## rhombohedral ScAlN2 in R-3m, No. 166, gallium replacing aluminum, 1 in 7
HSE results
calculated maximum gap around the Fermi energy: 2.044 eV
calculated energy of the lowest unoccupied state relative to the highest occupied state: 2.044 eV

## SnPtS3Se in P3m1, under -0.8% of biaxial strain in the (0001) plane (on the ordered crystal's own axes)
HSE06@PBE results
calculated maximum gap around the Fermi energy: 1.257 eV
calculated energy of the lowest unoccupied state relative to the highest occupied state: 1.257 eV

## trigonal W3S4Se2 in P3m1, No. 156, iodine replacing sulfur (site 2 of 4), 1 in 16
PBE+D3(BJ) results
calculated maximum gap around the Fermi energy: 0.462 eV
calculated energy of the lowest unoccupied state relative to the highest occupied state: 0.000 eV

## In2AlN3 in Cm
HSE results
calculated maximum gap around the Fermi energy: 1.637 eV
calculated energy of the lowest unoccupied state relative to the highest occupied state: 1.637 eV

## trigonal Mg2CdZn3Te6 in P3m1, No. 156, neutral interstitial oxygen atom, 36-atom cell
GGA-PBEsol results
remark: doubtful
calculated maximum gap around the Fermi energy: 0.676 eV

## orthorhombic Sc2InAlN4 in Pmm2, No. 25, neutral vacant nitrogen site (site 1 of 4), 32-atom cell
vdW-DF2 results
calculated maximum gap around the Fermi energy: 0.907 eV
calculated energy of the lowest unoccupied state relative to the highest occupied state: 0.000 eV

## α-BiFeO3
PBE0 results
calculated maximum gap around the Fermi energy: 4.086 eV
calculated energy of the lowest unoccupied state relative to the highest occupied state: 4.086 eV
largest local magnetic moment (spin contribution): 4.130 μ_B
observed: ordered moment 3.75 μB (R3c, for Fe)

## monoclinic Sb8Se5S7 in Pm, No. 6, neutral vacant selenium site (site 3 of 5), 40-atom cell
PBE+D3(BJ) results
calculated maximum gap around the Fermi energy: 0.850 eV
calculated energy of the lowest unoccupied state relative to the highest occupied state: 0.850 eV

## orthorhombic NaLiAl2Se4 in C222_1, No. 20
WC results
calculated maximum gap around the Fermi energy: 2.600 eV
calculated energy of the lowest unoccupied state relative to the highest occupied state: 2.600 eV

## KLi4NbO5 in P-1, neutral O vacancy (site 3 of 5), 44-atom cell
HSE results
calculated maximum gap around the Fermi energy: 3.407 eV
calculated energy of the lowest unoccupied state relative to the highest occupied state: 2.060 eV

## triclinic Al3P2As in P1, No. 1, neutral aluminum self-interstitial, 24-atom cell
GGA-PBEsol results
calculated maximum gap around the Fermi energy: 0.515 eV
calculated energy of the lowest unoccupied state relative to the highest occupied state: 0.000 eV

## orthorhombic Ga2AlAs2Sb in Imm2, No. 44
HSE results
calculated maximum gap around the Fermi energy: 1.218 eV
calculated energy of the lowest unoccupied state relative to the highest occupied state: 1.218 eV

## Ge3Si3N8 in P-6, neutral N vacancy (next to 3 Ge), 28-atom cell
RPBE results
calculated maximum gap around the Fermi energy: 1.631 eV
calculated energy of the lowest unoccupied state relative to the highest occupied state: 0.000 eV

## trigonal CdHgTe2 in P3m1, No. 156, neutral tellurium-on-cadmium antisite defect, 36-atom cell
r²SCAN results
calculated maximum gap around the Fermi energy: 0.277 eV
calculated energy of the lowest unoccupied state relative to the highest occupied state: 0.277 eV

## trigonal BeMg2S2Se in P3m1, No. 156, neutral selenium-on-sulfur antisite defect (next to 3 Be and 1 Mg), 24-atom cell
PBEsol+D3(BJ) results
calculated maximum gap around the Fermi energy: 2.465 eV
calculated energy of the lowest unoccupied state relative to the highest occupied state: 2.465 eV

## CaZnBiF in P4/nmm
r2SCAN0 results
calculated maximum gap around the Fermi energy: 1.726 eV
calculated energy of the lowest unoccupied state relative to the highest occupied state: 1.726 eV